Calculated properties

underdense amorphous InGaZnO<sub>4</sub> of density 5.53 g/cm³, In atom (bonded to 5 O at 2.06 to 2.32 Å), quenched structure 5, no defects | HSE06 on r²SCAN geometries (remark: such values missed their lab check, which had only other elements; a learned potential made the glass) | quadrupole coupling C_Q of ¹¹⁵In 248 MHz